DFT results

IrSi/Si (100) contact, with Ca segregation | r²SCAN | interfacial energy per unit area (γ$_{int}$) 0.97 J/m^2
R-3m PtCoO2(01-12) on Fd-3m ZnCr2O4(100) | r2SCAN+rVV10 | smallest cross-interface atomic separation 1.86 Å | interface dipole potential -1.02 eV
CoSi on amorphous ZrO2 | r²SCAN (remark: a learned potential made the glass) | metal work function after separation from the dielectric 4.570 eV | unrelaxed W$_{sep}$ 1.494 J/m^2
Hf$_3$Ge$_2$/O-terminated diamond (100) contact | r²SCAN | interfacial energy per unit area (γ$_{int}$) -4.69 J/m^2
Al(111) on Ti-ended Ti2SC(0001) (211 MAX structure) | r2SCAN+rVV10 | work of separation (WoS) 3.52 J/m^2 | adhesion energy W$_{ad}$ (capped at twice the metal's surface energy) 2.06 J/m^2 | Young's contact angle 0 degrees | interfacial separation 2.35 Å
AuGa$_2$/c-BN (110) contact | r2SCAN with HSE06 band edges (remark: this method failed its lab check) | Schottky barrier height for electrons 2.36 eV | Schottky barrier height for holes 3.42 eV
Nb$_2$GaC (0001) contact on RbLuSe$_2$ (0001) | r2SCAN+rVV10 with HSE06 band edges (remark: this method failed a lab check: a barrier's change between two metals on one substrate) | Schottky barrier height for electrons 2.65 eV | Schottky barrier height for holes 0.01 eV
tetragonal HfO$_2$ (001) on SrSe (100) | r2SCAN+rVV10 | work of interfacial separation 0.72 J/m^2 | smallest cross-interface atomic separation 2.48 Å | interface dipole potential 1.10 eV